First-principles data

1. delafossite AgScO2 (space group R-3m): r²SCAN crystallographic density D_x 5.57 g/cm3, energy relative to competing phases -31 meV atom⁻¹, E_coh per atom 5.63 eV/atom
2. Te2SeO7 (space group Pmn21): r²SCAN crystallographic density D_x 4.73 g/cm3, energy relative to competing phases 23 meV atom⁻¹, E_coh per atom 3.58 eV/atom; vs lab value: density 4.85 g/cm³ (X-ray diffraction)
3. NaAg2Tl (space group Pmma): r²SCAN crystallographic density D_x 7.94 g/cm3, energy relative to competing phases 43 meV atom⁻¹, E_coh per atom 2.26 eV/atom, electronic density of states at the Fermi level N(E_F) 0.37 per eV per atom
4. AlVO4 (space group Cmm2): r²SCAN crystallographic density D_x 4.18 g/cm3, energy relative to competing phases 53 meV atom⁻¹, E_coh per atom 6.08 eV/atom
5. cubic CoIrSb6 (space group Pn-3): r²SCAN crystallographic density D_x 8.38 g/cm3, energy relative to competing phases 6 meV atom⁻¹, E_coh per atom 3.66 eV/atom
6. tetragonal LaPd2PtB (space group P4mm): r²SCAN crystallographic density D_x 11.05 g/cm3, energy relative to competing phases 8 meV atom⁻¹, E_coh per atom 5.61 eV/atom, electronic density of states at the Fermi level N(E_F) 0.17 per eV per atom
7. tetragonal ZnB2S4 (space group I-4): r²SCAN crystallographic density D_x 3.25 g/cm3, energy relative to competing phases 40 meV atom⁻¹, E_coh per atom 4.27 eV/atom
8. orthorhombic Sc2HfAu3 (space group Cmmm), no spin: r²SCAN crystallographic density D_x 12.24 g/cm3, E_coh per atom 4.82 eV/atom, electronic density of states at the Fermi level N(E_F) 0.777 per eV per atom
9. hexagonal silicon phosphide (space group P-62c): r2SCAN+rVV10 crystallographic density D_x 2.30 g/cm3, energy relative to competing phases 11 meV atom⁻¹, E_coh per atom 4.34 eV/atom; vs lab value: SiP (Cmc21): density 2.4 g/cm³ (powder)
10. orthorhombic GeS (space group Pnma): r2SCAN+D4 crystallographic density D_x 4.09 g/cm3, energy relative to competing phases 16 meV atom⁻¹; vs lab value: density 4.24 g/cm³ (orthorhombic, single crystal, calculated from X-ray cell)
11. rhombohedral FeCo4Ni3 (space group R-3m): r²SCAN crystallographic density D_x 9.02 g/cm3, energy relative to competing phases 48 meV atom⁻¹, E_coh per atom 4.69 eV/atom, electronic density of states at the Fermi level N(E_F) 0.89 per eV per atom
12. AuSi2P3 (space group P3m1): HSEsol crystallographic density D_x 5.21 g/cm3, energy relative to competing phases 124 meV atom⁻¹
13. monoclinic Sc4TaN5 (space group C2/m): r²SCAN crystallographic density D_x 6.46 g/cm3, energy relative to competing phases 23 meV atom⁻¹, E_coh per atom 6.84 eV/atom, electronic density of states at the Fermi level N(E_F) 0.20 per eV per atom
14. rhombohedral CrZrV2O6 (space group R3): r²SCAN crystallographic density D_x 5.27 g/cm3, energy relative to competing phases 50 meV atom⁻¹, E_coh per atom 6.36 eV/atom
15. monoclinic Ti3ReO8 (space group P2/m): r²SCAN crystallographic density D_x 5.99 g/cm3, energy relative to competing phases 32 meV atom⁻¹, E_coh per atom 6.57 eV/atom
16. hexagonal Nb3TeI7 (space group P6_3mc): r2SCAN+D4 crystallographic density D_x 5.95 g/cm3, energy relative to competing phases -41 meV atom⁻¹